{"compound": "InSbI4", "space_group": "C2/m, #12", "method": "r2SCAN+rVV10", "atomic volume [Å³ per atom]": 42}